According to MACE-MPA-0 (machine-learned potential), a niobium atom occupying a vanadium lattice site in intermetallic TaVPt6 (P4/mmm) (1 out of 4) has an energy of substitution of -0.2 eV.
At the HSE06 level, a zirconium atom occupying an yttrium lattice site in YPdGe2 (yttrium palladium germanide) (P2_1/m) (1 out of 8) shows an energy of substitution of 1.2 eV.
According to r2SCAN+rVV10, a nitrogen atom occupying an oxygen lattice site (site 1 of 4) in monazite-type lanthanum chromate(V) (1 out of 16) (remark: doubtful: it includes the strain energy of another functional's geometry) has an energy of substitution of 3.1 eV.
At the MACE-MPA-0 (machine-learned potential) level, an aluminum atom occupying a tin lattice site (site 1 of 2) in intermetallic Mn2FeSn3 (Cmmm) (1 out of 18) shows an energy of substitution of 0.3 eV.
According to LDA, an iodine atom occupying a selenium lattice site in K2HgGeSe4 (I-42m) (1 out of 16) (remark: doubtful: it includes the strain energy of another functional's geometry) has an energy of substitution of 0.1 eV.
At the LDA level, a barium atom occupying a strontium lattice site in intermetallic SrIrRh2Ga4 (R-3m) (1 out of 4) (remark: doubtful: it includes the strain energy of another functional's geometry) shows an energy of substitution of 0.2 eV.
According to PBEsol, Zn substituting for Cu in Cu2InAlS4 (I-42m) (1 in 8) has an energy of substitution of 0.3 eV.
According to MACE-MPA-0 (machine-learned potential), a gadolinium atom occupying a niobium lattice site in niobium monosulfide (P3m1) (1 out of 18) has an energy of substitution of -0.9 eV.